Computed values

LAK on r2SCAN geometries predicts that an O atom (bonded to 2 In and 1 Ga; 2.67 Å from the defect) at an O vacancy holding one H (charge +1; as H on metal; the missing O was bonded to 2 Ga and 1 Zn; nearest metals Ga at 1.7 Å, Ga at 1.7 Å, Zn at 2.6 Å, Ga at 3.5 Å and Zn at 3.5 Å) in amorphous In-Ga-Zn-O (In:Ga:Zn = 2:3:1) (remark: such values missed their lab check; a learned potential made the glass; includes a lasting rearrangement of the glass) has a C_Q (e²qQ/h) of ¹⁷O of 2.41 MHz.

r2SCAN with semicore states gives an O atom (bonded to 4 Zn at 1.89 to 2.41 Å) in amorphous In-Ga-Zn-O (In:Ga:Zn = 1:1:4) (defect-free, quenched sample 6) (remark: such values missed their lab check; a learned potential made the glass) a C_Q (e²qQ/h) of ¹⁷O of 2.00 MHz.

r2SCAN gives an O atom (bonded to 2 Ga and 1 Zn; 2.98 Å from the defect) at interstitial H (charge -1; as a hydroxyl; nearest metals Zn at 2.2 Å, Ga at 2.5 Å, Zn at 2.5 Å, Zn at 2.7 Å and Ga at 3.0 Å) in amorphous Ga-Zn-O with Ga:Zn = 1:1 (remark: such values missed their lab check; a learned potential made the glass; metals trap two of the electrons) a C_Q (e²qQ/h) of ¹⁷O of -4.90 MHz and an asymmetry ηQ of the quadrupole coupling tensor of 0.68.

LAK on r2SCAN geometries predicts that an O atom (bonded to 2 In and 1 Zn; 3.27 Å from the defect) at interstitial H (charge -1; as a hydroxyl; nearest metals Zn at 2.4 Å, Zn at 2.4 Å, In at 2.6 Å, In at 2.7 Å and Ga at 3.1 Å) in amorphous In-Ga-Zn-O (In:Ga:Zn = 5:1:6) (remark: such values missed their lab check; a learned potential made the glass; it may ionize in a larger cell; metals trap two of the electrons, and in HSE06 such forms are almost never as stable as charge +1; the sign means little, as η is near 1) has a C_Q (e²qQ/h) of ¹⁷O of 3.35 MHz.

r2SCAN gives an O atom (bonded to 3 In and 1 Zn; 2.60 Å from the defect) at interstitial H (charge -1; as H on metal; nearest metals In at 1.7 Å, In at 1.8 Å, In at 2.7 Å, Zn at 3.4 Å and Zn at 3.6 Å) in amorphous In-Zn oxide (In:Zn = 5:1) (remark: such values missed their lab check; a learned potential made the glass; usually not the lowest form at this charge; the sign means little, as η is near 1) a C_Q (e²qQ/h) of ¹⁷O of -1.76 MHz and an asymmetry ηQ of the quadrupole coupling tensor of 0.99.

r2SCAN gives an O atom (bonded to 3 Ga; 1.93 Å from the defect) at interstitial H (charge +1; as a hydroxyl; nearest metals Zn at 2.3 Å, Ga at 2.4 Å, Ga at 2.9 Å, Zn at 3.0 Å and Ga at 3.1 Å) in amorphous Ga-Zn-O with Ga:Zn = 2:1 (remark: such values missed their lab check; a learned potential made the glass; includes a lasting rearrangement of the glass) a C_Q (e²qQ/h) of ¹⁷O of 4.16 MHz and an asymmetry ηQ of the quadrupole coupling tensor of 0.56.

HSE06 on r2SCAN geometries gives an O atom (bonded to 2 In and 1 Ga; 3.04 Å from the defect) at an O vacancy holding one H (charge -1; as H on metal; the missing O was bonded to 1 In, 2 Ga and 1 Zn; nearest metals Ga at 1.6 Å, Ga at 1.6 Å, Zn at 2.1 Å, In at 2.1 Å and In at 3.7 Å) in amorphous In-Ga-Zn-O (In:Ga:Zn = 2:1:1) (remark: such values missed their lab check; a learned potential made the glass; it may ionize in a larger cell; metals trap two of the electrons, and in HSE06 such forms are almost never as stable as charge +1) a C_Q (e²qQ/h) of ¹⁷O of 4.33 MHz.

r2SCAN predicts that an O atom (bonded to 1 In and 2 Ga; 2.92 Å from the defect) at an O vacancy with one H 4.1 Å away (charge +1; as H on metal; the missing O was bonded to 3 Ga; the metals nearest to the vacant site are Ga at 2.2 Å, Ga at 2.6 Å, Ga at 2.9 Å, Ga at 3.1 Å and Ga at 3.1 Å) in amorphous In-Ga-O with In:Ga = 1:5 (remark: such values missed their lab check; a learned potential made the glass) has a C_Q (e²qQ/h) of ¹⁷O of 5.61 MHz and an asymmetry ηQ of the quadrupole coupling tensor of 0.48.